Simulation summary

bare W(110) against amorphous Si₃N₄ having 4.3 NH₂ and 4.3 NH sites per nm², initial uptake of (cyclopentadienyl)trimethoxohafnium after the inhibitor (dimethylamino)trimethylsilane (100 Pa; a layer with a one-molecule gap in each cell wherever it stays), precursor at 10 Pa by transition-state theory on r²SCAN+rVV10 (no better than guessing on published processes) (remark: this method missed its lab check on sticking probabilities; first steps on ideal surfaces, not a film's selectivity; one patch of a glass that a learned potential made; the slab has a lower form; this approach missed its lab check on selectivity; uptake on W(110) may be too high) → decadic logarithm of the uptake rate ratio r(W(110))/r(Si₃N₄) at 150 °C 3.4, decadic logarithm of the uptake rate ratio r(W(110))/r(Si₃N₄) at 250 °C 3.9, decadic logarithm of the uptake rate ratio r(W(110))/r(Si₃N₄) at 350 °C 4.6
Hf₀.₅Zr₀.₅O₂ in the tetragonal P42/nmc phase with 6.25% germanium substitution on the cation sublattice, clamped to the polar phase's (111) plane at -3% biaxial strain, in its own lowest orientation, one quasi-random Hf15Zr15Ge2O64 cell by r2SCAN meta-GGA (remark: the same calculation in r2SCAN+rVV10 missed its lab check; the tetragonal cell is distorted, and is tetragonal only on average) → average clamped static dielectric constant 28.2, clamped static out-of-plane κ for a fourfold axis about 55° to the film normal 24.9, lowest principal low-frequency permittivity at constant strain, electronic plus ionic 17.1, intermediate principal clamped static permittivity ε^S 29.8, maximum principal value of the clamped static dielectric tensor (constant strain) 37.7
t-O₂Zr, Ta substituting for Zr by DD-RSH-CAM (remark: this charge state isn't settled) → minimum Ta–O interatomic distance in charge state +1 1.93 Å, displacement of Ta from the lattice site in charge state +1 0.01 Å, minimum Ta–O interatomic distance in charge state 0 2.01 Å, displacement of Ta from the lattice site in charge state 0 0.01 Å, minimum Ta–O interatomic distance in charge state -2 2.06 Å, displacement of Ta from the lattice site in charge state -2 0.30 Å
In-Ga-Zn oxide (amorphous, 5:1:3 metal atomic ratio), O atom (bonded to 2 In and 1 Ga at 1.84 to 2.11 Å), defect-free, quenched sample 4 by HSE06 on r²SCAN geometries (remark: such values missed their lab check; a learned potential made the glass) → oxygen-17 quadrupolar coupling C_Q 4.81 MHz